First-principles data

Q: What does DFT-PBE give for monoclinic Li₇CuO₃(O₂)₄ (Cm, No. 8)?
A: The mass per unit volume is 2.62 g/cm^3, the energy relative to competing phases is 65 meV atom⁻¹, the crystal binding energy relative to isolated atoms is 3.66 eV/atom and the density of states at the Fermi energy is 0.35 per eV per atom.

Q: What does DFT-r2SCAN give for tetragonal Sr₂CrMoO₆ (I4/mmm, No. 139)?
A: The maximum atomic magnetic moment μ_max is 2.21 μ_B, the net magnetization is 0.19 T, the Fermi-level spin polarization magnitude is 100 % and the FM stabilisation energy against the most favourable competing order is 56 meV per magnetic atom.